First-principles data

Formula, System, Method, Remark, Result
boron substituting for Si at the coincidence-matched interface of Si-terminated CoSi2(111) and bcc Ta(110), "solute coverage 1 atom per 1.22 nm², 5:8 coincidence cell, 24.7° rotation, Ta strained 0.5% and -1.5%", r²SCAN, "not checked against measurements; an idealized interface, with no sites tried inside the Ta; the conductor would break within itself first", "ΔE_seg^FS from substitutional bulk CoSi2 sites, solute on the Ta fracture surface (negative = bound) -0.57 eV"
Mg substituting for Si at the coincidence interface of Si-terminated CoSi2(111) with two sheets of graphene, "1 solute atom/1.10 nm², supercell matching 3:7 surface cells, rotation θ = 10.9°, ε(graphene) = 0.1%, 0.1%", r2SCAN+rVV10, "not checked against measurements; an idealized interface, with no sites tried inside the graphene", free-surface segregation energy from a substitutional site in bulk CoSi2 (negative if bound) (solute on the graphene fracture surface) 1.57 eV